{"formula": "C2H2N6", "sg": "P21/c, no. 14", "xc": "r2SCAN+rVV10", "modulus of rigidity [GPa]": 5, "modulus of elasticity in tension [GPa]": 13}
{"formula": "Eu7Er8TiTe16 (europium erbium titanium telluride)", "sg": "R-3m, no. 166", "xc": "r2SCAN+rVV10", "modulus of rigidity [GPa]": 32, "modulus of elasticity in tension [GPa]": 80}
{"formula": "Mg2Ag3", "sg": "I4/mmm", "xc": "r2SCAN+rVV10", "modulus of rigidity [GPa]": 22, "modulus of elasticity in tension [GPa]": 60}
{"formula": "K3MnV2O8 (potassium manganese vanadium oxide)", "sg": "C2/m, no. 12", "xc": "r2SCAN+U", "modulus of rigidity [GPa]": 32, "modulus of elasticity in tension [GPa]": 80}
{"formula": "anti-CdI2-type OTi2", "xc": "PBEsol", "modulus of rigidity [GPa]": 110, "modulus of elasticity in tension [GPa]": 279}
{"formula": "AgAlP2Se6", "sg": "C2, no. 5", "xc": "r2SCAN+rVV10", "modulus of rigidity [GPa]": 17, "modulus of elasticity in tension [GPa]": 43}
{"formula": "S2Ta3Te4", "sg": "C2/m, no. 12", "xc": "r2SCAN", "modulus of rigidity [GPa]": 17, "modulus of elasticity in tension [GPa]": 42}
{"formula": "HoRhSn", "sg": "P-62m", "xc": "r2SCAN", "modulus of rigidity [GPa]": 47, "modulus of elasticity in tension [GPa]": 125}
{"formula": "ordered FeGa0.25Al0.75", "sg": "Pmmm, no. 47", "xc": "r2SCAN", "modulus of rigidity [GPa]": 81, "modulus of elasticity in tension [GPa]": 204}
{"formula": "MgNi4O9", "sg": "P2/c, no. 13", "xc": "r2SCAN", "modulus of rigidity [GPa]": 28, "modulus of elasticity in tension [GPa]": 76}
{"formula": "InCrO3 (indium chromium oxide)", "sg": "R-3, no. 148", "xc": "r2SCAN", "modulus of rigidity [GPa]": 85, "modulus of elasticity in tension [GPa]": 224}
{"formula": "NaCu3Se2 (sodium copper selenide)", "sg": "C2/m, no. 12", "xc": "r2SCAN+rVV10", "modulus of rigidity [GPa]": 14, "modulus of elasticity in tension [GPa]": 39}